Simulation summary

Pca2₁ ZrO$_2$ with 12.5% Er on cation sites, compensated by vacancies on 3.12% of O sites, 0 GPa, Zr$_{28}$Er$_4$O$_{62}$ quasirandom supercell, single configuration, single domain, 1-axis on the long axis, 3-axis on the polarization vector as defined from cubic fluorite | r2SCAN (remark: not checked against measurements; a more distorted form of the stress-free polar phase is lower) | piezoelectric constant d33 -1.2 pm/V | piezoelectric constant d31 -0.5 pm/V | piezoelectric constant d32 -2.8 pm/V | piezoelectric constant d15 -0.5 pm/V | piezoelectric constant d24 10.7 pm/V | piezoelectric constant d33,f of a clamped film (along c) -2.30 pm/V
V/N co-substituted polar orthorhombic Hf$_{0.5}$Zr$_{0.5}$O$_2$, V at 6.25% of the cation sublattice and N at 3.12% of the anion sublattice, 0 GPa, Hf$_{15}$Zr$_{15}$V$_2$O$_{62}$N$_2$ quasirandom supercell, single configuration, single domain, 1-axis on the long axis, 3-axis on the polarization vector as defined from cubic fluorite | PBEsol (remark: not checked against measurements; functionals disagree widely) | piezoelectric constant d33 -2.1 pm/V | piezoelectric constant d33,f of a clamped film (along c) -4.64 pm/V
wurtzite Al$_{0.67}$Sc$_{0.33}$N with 4.17% Zn and 4.17% Si on the cation sublattice, stress-free, Al$_{28}$Sc$_{16}$Si$_2$Zn$_2$N$_{48}$ SQS supercell, one configuration, monodomain | r2SCAN (remark: the same calculation in r2SCAN+rVV10 missed its lab check) | piezoelectric constant d33 20.1 pm/V | piezoelectric constant d31 -7.3 pm/V | piezoelectric constant d15 -2.6 pm/V | piezoelectric constant d33,f of a clamped film (along c) 11.09 pm/V
wurtzite Ga0.75Sc0.25N with Y on 12.5% of the cation sites, stress-free, one quasi-random Ga30Sc12Y6N48 cell, single domain | HSE06 (remark: the same calculation in r2SCAN+rVV10 missed its lab check) | piezoelectric constant d33 19.4 pm/V | piezoelectric constant d31 -7.3 pm/V | piezoelectric constant d15 -3.0 pm/V | piezoelectric constant d33,f of a clamped film (along c) 10.70 pm/V
wurtzite AlN doped with 16.7% La on the cation sites, with the dopants aligned in continuous columns along the c axis, Al$_{40}$La$_8$N$_{48}$ supercell, cell relaxed to zero stress, no domain walls | HSE06 (remark: the same calculation in r2SCAN+rVV10 missed its lab check) | piezoelectric constant d33 3.6 pm/V | piezoelectric constant d31 -2.0 pm/V | piezoelectric constant d15 -6.3 pm/V | piezoelectric constant d33,f of a clamped film (along c) 2.55 pm/V
wurtzite GaN doped with 50% Sc on the cation sites, with the dopants aligned in continuous columns along the c axis, Ga$_{24}$Sc$_{24}$N$_{48}$ supercell, cell relaxed to zero stress, no domain walls | LDA (remark: the same calculation in r2SCAN+rVV10 missed its lab check) | piezoelectric constant d33 35.6 pm/V | piezoelectric constant d31 -12.8 pm/V | piezoelectric constant d15 -2.9 pm/V | piezoelectric constant d33,f of a clamped film (along c) 14.96 pm/V
polar orthorhombic (Pca21) ZrO2 with Se on 1.56% of the anion sites, zero external stress, Zr$_{32}$O$_{63}$Se periodic cell, one domain, index 1 for the long axis and 3 for the polar axis, pointing along P relative to fluorite | r2SCAN (remark: not checked against measurements) | piezoelectric constant d33 -2.1 pm/V | piezoelectric constant d31 -4.0 pm/V | piezoelectric constant d32 -3.3 pm/V | piezoelectric constant d15 -4.1 pm/V | piezoelectric constant d24 9.5 pm/V | piezoelectric constant d33,f of a clamped film (along c) -4.28 pm/V
Ta/N co-substituted polar orthorhombic ZrO$_2$, Ta at 12.5% of the cation sublattice and N at 6.25% of the anion sublattice, 0 GPa, Zr$_{28}$Ta$_4$O$_{60}$N$_4$ quasirandom supercell, single configuration, single domain, 1-axis on the long axis, 3-axis on the polarization vector as defined from cubic fluorite | r2SCAN+rVV10 (remark: not checked against measurements) | piezoelectric constant d33 -1.7 pm/V | piezoelectric constant d31 -3.7 pm/V | piezoelectric constant d32 -3.0 pm/V | piezoelectric constant d15 -4.0 pm/V | piezoelectric constant d24 9.2 pm/V | piezoelectric constant d33,f of a clamped film (along c) -3.74 pm/V
polar orthorhombic (Pca21) ZrO2 with N on 3.12% of the anion sites and F on 3.12% of the anion sites, zero external stress, Zr$_{32}$O$_{60}$N$_2$F$_2$ periodic cell, one domain, index 1 for the long axis and 3 for the polar axis, pointing along P relative to fluorite | HSE06 (remark: not checked against measurements) | piezoelectric constant d33 -1.0 pm/V | piezoelectric constant d31 -4.1 pm/V | piezoelectric constant d32 -2.4 pm/V | piezoelectric constant d15 -4.0 pm/V | piezoelectric constant d24 6.7 pm/V | piezoelectric constant d33,f of a clamped film (along c) -2.82 pm/V
wurtzite Al$_{0.75}$Sc$_{0.25}$N:Mg (18.8% of cation sites) with compensating N vacancies (6.25% of N sites), stress-free, Al$_{27}$Sc$_{12}$Mg$_9$N$_{45}$ SQS supercell, one configuration, monodomain | HSE06 (remark: the same calculation in r2SCAN+rVV10 missed its lab check; uncertain, as one strain is very soft) | piezoelectric constant d33 109.8 pm/V | piezoelectric constant d31 -33.2 pm/V | piezoelectric constant d15 -2.0 pm/V
wurtzite AlN with 16.7% In and 16.7% Gd on the cation sublattice, stress-free, Al$_{32}$In$_8$Gd$_8$N$_{48}$ SQS supercell, one configuration, monodomain | r2SCAN (remark: the same calculation in r2SCAN+rVV10 missed its lab check) | piezoelectric constant d33 8.1 pm/V | piezoelectric constant d31 -3.6 pm/V | piezoelectric constant d15 -5.0 pm/V | piezoelectric constant d33,f of a clamped film (along c) 5.23 pm/V
Ce-substituted Pca2₁ Hf$_{0.5}$Zr$_{0.5}$O$_2$, 3.12% of cation sites, 0 GPa, Zr$_{16}$Hf$_{15}$CeO$_{64}$ quasirandom supercell, single configuration, single domain, 1-axis on the long axis, 3-axis on the polarization vector as defined from cubic fluorite | LDA (remark: not checked against measurements) | piezoelectric constant d33 -3.3 pm/V | piezoelectric constant d31 -0.9 pm/V | piezoelectric constant d32 -2.3 pm/V | piezoelectric constant d15 -1.6 pm/V | piezoelectric constant d24 8.3 pm/V | piezoelectric constant d33,f of a clamped film (along c) -4.43 pm/V
wurtzite Ga0.75Sc0.25N with Gd on 4.17% of the cation sites, stress-free, one quasi-random Ga34Sc12Gd2N48 cell, single domain | r2SCAN (remark: the same calculation in r2SCAN+rVV10 missed its lab check) | piezoelectric constant d33 10.1 pm/V | piezoelectric constant d31 -4.0 pm/V | piezoelectric constant d15 -3.5 pm/V | piezoelectric constant d33,f of a clamped film (along c) 6.35 pm/V
wurtzite GaN with Be on 12.5% of the cation sites and compensating vacancies on 4.17% of the N sites, stress-free, one quasi-random Ga42Be6N46 cell, single domain | r2SCAN+rVV10 (remark: this method missed its lab check) | piezoelectric constant d33 2.7 pm/V | piezoelectric constant d31 -1.5 pm/V | piezoelectric constant d15 -3.2 pm/V | piezoelectric constant d33,f of a clamped film (along c) 1.99 pm/V
polar orthorhombic (Pca21) ZrO2 with Dy on 18.8% of the cation sites and compensating vacancies on 4.69% of the O sites, stress-free, one quasi-random Zr26Dy6O61 cell, single domain, axis 1 the long one and 3 along the polarization as counted from fluorite | r2SCAN (remark: not checked against measurements; the polar phase is strongly distorted; a more distorted form of the stress-free polar phase is lower) | piezoelectric constant d33 -0.2 pm/V | piezoelectric constant d31 2.2 pm/V | piezoelectric constant d32 -1.6 pm/V | piezoelectric constant d15 4.1 pm/V | piezoelectric constant d24 13.1 pm/V | piezoelectric constant d33,f of a clamped film (along c) -0.28 pm/V
polar orthorhombic (Pca21) ZrO2 with La on 6.25% of the cation sites, Al on 6.25% of the cation sites and compensating vacancies on 3.12% of the O sites, stress-free, one quasi-random Zr28La2Al2O62 cell, single domain, axis 1 the long one and 3 along the polarization as counted from fluorite | HSE06 (remark: not checked against measurements; the polar phase is strongly distorted) | piezoelectric constant d33 -1.0 pm/V | piezoelectric constant d31 6.4 pm/V | piezoelectric constant d32 -9.7 pm/V | piezoelectric constant d15 0.4 pm/V | piezoelectric constant d24 18.3 pm/V | piezoelectric constant d33,f of a clamped film (along c) -2.63 pm/V
polar orthorhombic (Pca2_1) ZrO$_2$, Y on 6.25% of cation sites, compensating O vacancies on 1.56% of O sites, uncompensated O vacancies on 1.56% of O sites, 0 GPa, Zr$_{30}$Y$_2$O$_{62}$ quasirandom supercell, single configuration, single domain, 1-axis on the long axis, 3-axis on the polarization vector as defined from cubic fluorite | LDA (remark: not checked against measurements) | piezoelectric constant d33 -4.5 pm/V | piezoelectric constant d31 2.7 pm/V | piezoelectric constant d32 -3.2 pm/V | piezoelectric constant d15 0.4 pm/V | piezoelectric constant d24 11.0 pm/V | piezoelectric constant d33,f of a clamped film (along c) -4.70 pm/V
polar orthorhombic (Pca21) ZrO2 with Sc on 3.12% of the cation sites and Cl on 1.56% of the anion sites, stress-free, one quasi-random Zr31ScO63Cl cell, single domain, axis 1 the long one and 3 along the polarization as counted from fluorite | PBEsol (remark: not checked against measurements) | piezoelectric constant d33 -2.8 pm/V | piezoelectric constant d31 -2.6 pm/V | piezoelectric constant d32 -3.2 pm/V | piezoelectric constant d15 -3.6 pm/V | piezoelectric constant d24 9.6 pm/V | piezoelectric constant d33,f of a clamped film (along c) -4.71 pm/V
As-doped wurtzite Al$_{0.75}$Sc$_{0.25}$N (2.08% anion substitution), stress-free, Al$_{36}$Sc$_{12}$N$_{47}$As SQS supercell, one configuration, monodomain | LDA (remark: the same calculation in r2SCAN+rVV10 missed its lab check) | piezoelectric constant d33 17.1 pm/V | piezoelectric constant d31 -6.3 pm/V | piezoelectric constant d15 -2.9 pm/V | piezoelectric constant d33,f of a clamped film (along c) 10.13 pm/V
polar orthorhombic (Pca21) Hf0.5Zr0.5O2 with W on 6.25% of the cation sites and compensating vacancies on 3.12% of the cation sites, stress-free, one quasi-random Zr15Hf14W2O64 cell, single domain, axis 1 the long one and 3 along the polarization as counted from fluorite | HSE06 (remark: not checked against measurements) | piezoelectric constant d33 -3.0 pm/V | piezoelectric constant d31 -11.9 pm/V | piezoelectric constant d32 -3.2 pm/V | piezoelectric constant d15 -7.2 pm/V | piezoelectric constant d24 3.5 pm/V | piezoelectric constant d33,f of a clamped film (along c) -5.95 pm/V
wurtzite AlN with Sr on 25% of the cation sites and Ti on 25% of the cation sites, stress-free, one quasi-random Al24Sr12Ti12N48 cell, single domain | PBEsol (remark: the same calculation in r2SCAN+rVV10 missed its lab check) | piezoelectric constant d33 15.2 pm/V | piezoelectric constant d31 -5.3 pm/V | piezoelectric constant d15 -4.6 pm/V | piezoelectric constant d33,f of a clamped film (along c) 9.55 pm/V
polar orthorhombic (Pca21) ZrO$_2$ with Mg on 3.12% of the cation sites and Nb on 6.25% of the cation sites, 0 GPa, Zr$_{29}$Nb$_2$MgO$_{64}$ quasirandom supercell, single configuration, single domain, 1-axis on the long axis, 3-axis on the polarization vector as defined from cubic fluorite | PBEsol (remark: not checked against measurements) | piezoelectric constant d33 -2.5 pm/V | piezoelectric constant d31 -3.3 pm/V | piezoelectric constant d32 -3.1 pm/V | piezoelectric constant d15 -3.6 pm/V | piezoelectric constant d24 10.3 pm/V | piezoelectric constant d33,f of a clamped film (along c) -4.46 pm/V
wz-GaN containing compensating V$_{cation}$ (4.17% of cation sites) and V_N (4.17% of N sites), Ga$_{46}$N$_{46}$ supercell, cell relaxed to zero stress, no domain walls | r2SCAN (remark: not checked against measurements) | piezoelectric constant d33 2.6 pm/V | piezoelectric constant d31 -2.1 pm/V | piezoelectric constant d15 -3.5 pm/V | piezoelectric constant d33,f of a clamped film (along c) 1.61 pm/V
wurtzite Al0.75Sc0.25N with B on 12.5% of the cation sites, stress-free, one quasi-random Al30Sc12B6N48 cell, single domain | HSE06 (remark: the same calculation in r2SCAN+rVV10 missed its lab check) | piezoelectric constant d33 20.4 pm/V | piezoelectric constant d31 -7.2 pm/V | piezoelectric constant d15 -2.0 pm/V | piezoelectric constant d33,f of a clamped film (along c) 12.29 pm/V
Y/F co-substituted polar orthorhombic ZrO$_2$, Y at 6.25% of the cation sublattice and F at 3.12% of the anion sublattice, 0 GPa, Zr$_{30}$Y$_2$O$_{62}$F$_2$ quasirandom supercell, single configuration, single domain, 1-axis on the long axis, 3-axis on the polarization vector as defined from cubic fluorite | HSE06 (remark: not checked against measurements) | piezoelectric constant d33 -1.5 pm/V | piezoelectric constant d31 -4.2 pm/V | piezoelectric constant d32 -2.4 pm/V | piezoelectric constant d15 -4.2 pm/V | piezoelectric constant d24 7.1 pm/V | piezoelectric constant d33,f of a clamped film (along c) -3.40 pm/V
cation-deficient wurtzite AlN with 2.08% of cation sites vacant to compensate Si on 6.25% of cation sites, stress-free, Al$_{44}$Si$_3$N$_{48}$ SQS supercell, one configuration, monodomain | PBEsol (remark: the same calculation in r2SCAN+rVV10 missed its lab check) | piezoelectric constant d33 6.2 pm/V | piezoelectric constant d31 -2.5 pm/V | piezoelectric constant d15 -3.3 pm/V | piezoelectric constant d33,f of a clamped film (along c) 4.66 pm/V
antimony-doped wurtzite GaN (16.7% of cation sites), stress-free, Ga$_{40}$Sb$_8$N$_{48}$ SQS supercell, one configuration, monodomain | r2SCAN (remark: the same calculation in r2SCAN+rVV10 missed its lab check; the gap is narrow, which makes responses unsure) | piezoelectric constant d33 0.5 pm/V | piezoelectric constant d31 -0.1 pm/V | piezoelectric constant d15 -3.2 pm/V | piezoelectric constant d33,f of a clamped film (along c) 0.41 pm/V
Y/F co-substituted polar orthorhombic ZrO$_2$, Y at 12.5% of the cation sublattice and F at 6.25% of the anion sublattice, 0 GPa, Zr$_{28}$Y$_4$O$_{60}$F$_4$ quasirandom supercell, single configuration, single domain, 1-axis on the long axis, 3-axis on the polarization vector as defined from cubic fluorite | HSE06 (remark: not checked against measurements) | piezoelectric constant d33 -1.3 pm/V | piezoelectric constant d31 -3.6 pm/V | piezoelectric constant d32 -2.0 pm/V | piezoelectric constant d15 -3.4 pm/V | piezoelectric constant d24 7.0 pm/V | piezoelectric constant d33,f of a clamped film (along c) -3.01 pm/V
P-doped wurtzite AlN (4.17% anion substitution), Al$_{48}$P$_2$N$_{46}$ supercell, cell relaxed to zero stress, no domain walls | r2SCAN+rVV10 (remark: this method missed its lab check) | piezoelectric constant d33 5.2 pm/V | piezoelectric constant d31 -2.0 pm/V | piezoelectric constant d15 -2.5 pm/V | piezoelectric constant d33,f of a clamped film (along c) 4.07 pm/V
Pca2₁ ZrO$_2$ with 6.25% Ba on cation sites, compensated by vacancies on 3.12% of O sites, 0 GPa, Zr$_{30}$Ba$_2$O$_{62}$ quasirandom supercell, single configuration, single domain, 1-axis on the long axis, 3-axis on the polarization vector as defined from cubic fluorite | PBEsol (remark: not checked against measurements) | piezoelectric constant d33 -3.2 pm/V | piezoelectric constant d31 -1.5 pm/V | piezoelectric constant d32 -6.0 pm/V | piezoelectric constant d15 -5.3 pm/V | piezoelectric constant d24 6.9 pm/V | piezoelectric constant d33,f of a clamped film (along c) -5.54 pm/V
polar orthorhombic (Pca21) HfO2 with Ce on 12.5% of the cation sites, with the dopants filling adjacent cation planes in turn, normal to the polar phase's b axis, stress-free, Hf28Ce4O64 cell, single domain, axis 1 the long one and 3 along the polarization as counted from fluorite | r2SCAN (remark: not checked against measurements) | piezoelectric constant d33 -2.8 pm/V | piezoelectric constant d31 -3.8 pm/V | piezoelectric constant d32 -1.1 pm/V | piezoelectric constant d15 -2.9 pm/V | piezoelectric constant d24 7.4 pm/V | piezoelectric constant d33,f of a clamped film (along c) -4.24 pm/V
lutetium-doped wurtzite Al$_{0.83}$Sc$_{0.17}$N (4.17% of cation sites), stress-free, Al$_{38}$Sc$_8$Lu$_2$N$_{48}$ SQS supercell, one configuration, monodomain | PBEsol (remark: the same calculation in r2SCAN+rVV10 missed its lab check) | piezoelectric constant d33 13.6 pm/V | piezoelectric constant d31 -5.3 pm/V | piezoelectric constant d15 -3.2 pm/V | piezoelectric constant d33,f of a clamped film (along c) 8.33 pm/V